1. protolytic elimination of HCl from CrO2Cl2 + H2O2 to form CrO2(OOH)Cl in the gas phase: CCSD(T)//ωB97X-D3(BJ) (remark: the same calculation in ωB97M-V missed its lab check on activation energies; its basis overbinds saddles with such heavy atoms, so the barrier is probably too low) enthalpy barrier at 298 K with respect to the free reactants on the singlet potential energy surface 61.4 kJ mol⁻¹
2. protolytic elimination of HBr from WBr3F2 + HF to form WBr2F3 in the gas phase: ωB97M-V//ωB97X-D3(BJ) (remark: this method missed its lab check on activation energies; the saddle lies below the separated products; strong spin-orbit coupling is left out) doublet TS enthalpy relative to isolated reactants (T = 298 K) -21.6 kJ mol⁻¹